Simulation summary

monoclinic HfS4V in C2/m | hybrid DFT (HSE06) | computed Eg 0.36 eV
orthorhombic FrCuCm2S4 in Cmcm | r²SCAN+rVV10 | density-of-states mass of conduction electrons 0.93 m0 | conduction-band effective DOS at 300 K 2.2e+19 per cm³ | splitting between the lowest CB and the next like-spin CB 0.00 eV | effective mass of holes 2.3 m0 | density-of-states mass md* for holes 3.4 m0 | NV (300 K) 1.6e+20 per cm³
tetragonal CoNi3 in I4/mmm | DFT (r2SCAN) | formation energy 0.01 eV per atom
Cu3(PO4)2 in P-1 | DFT (r2SCAN) | hydrostatic pressure coefficient of the energy gap -43.1 meV/GPa | computed derivative of the band gap with respect to ln V 2.61 eV | computed volume deformation potential of the minimum direct band gap 2.05 eV | logarithmic derivative of the magnetic moment with respect to volume 0.24 | bulk modulus B 60.6 GPa